N on O's site with added H near the interface of amorphous SiO$_2$ on amorphous InGaZnO$_4$ (model 2) (depth in a-SiO$_2$ = 1.8 Å, relative to interface 1) was studied in HSE (remark: one site in one model; the passivant doesn't stay bonded at the defect; this method missed its lab check), where its one third of the trace of the 14N hyperfine tensor A, atom with the most spin, charge state +3 equals 35.8 MHz. Within HSE, an O vacancy with added NH near the interface of amorphous Al2O3 on bixbyite In2O3(001) (depth into In$_2$O$_3$ (bixbyite) from interface 1: 0.0 Å) (remark: one site in one model; this method missed its lab check) is found to have a one third of the trace of the 14N hyperfine tensor A, atom with the most spin, charge state +1 of 25.2 MHz. near-interfacial V_O defect with one N atom added, a-HfO$_2$ on a-InGa$_3$Zn$_2$O$_8$ (depth in a-HfO$_2$ = 0.1 Å, relative to interface 2) was studied in HSE (remark: one site in one model; its depth differs with its charge; this method missed its lab check), where its one third of the trace of the 14N hyperfine tensor A, atom with the most spin, charge state +4 equals 44.3 MHz. near-interfacial V_O defect with one N atom added, a-Al$_2$O$_3$ on a-InGa$_3$Zn$_2$O$_8$ (depth in a-InGa$_3$Zn$_2$O$_8$ = 2.6 Å, relative to interface 1) was studied in HSE (remark: one site in one model; this method missed its lab check), where its one third of the trace of the 14N hyperfine tensor A, atom with the most spin, charge state 0 equals 34.4 MHz. near-interfacial V_O defect with one N atom added, a-Al$_2$O$_3$ on a-InGaZnO$_4$ (depth in a-InGaZnO$_4$ = 6.4 Å, relative to interface 1) was studied in HSE (remark: one site in one model; this method missed its lab check), where its one third of the trace of the 14N hyperfine tensor A, atom with the most spin, charge state +3 equals 19.4 MHz.